DFT results

[HSE06] CuInSeS(010) slab in Cc, Se termination above In, from the bulk band edges: electron affinity = 4.64 eV
[r2SCAN] α-Zn3(BO3)(PO4), (010)-oriented surface, a half-occupied layer of Zn termination above BO2, from the bulk band edges: electron affinity = 2.75 eV
[r2SCAN] Ag2PdP2O7(110) slab in C2/c, O (out of 3 O) termination above O, AgP, O, 2 O (out of 3 O) and P, from the bulk band edges: electron affinity = 5.72 eV
[HSE06] BaRuO4(010) slab in P2_1/c, a half-occupied layer of O termination above O, BaRuO, O, O, BaRuO, O, 2 O and O, from the bulk band edges: electron affinity = 3.74 eV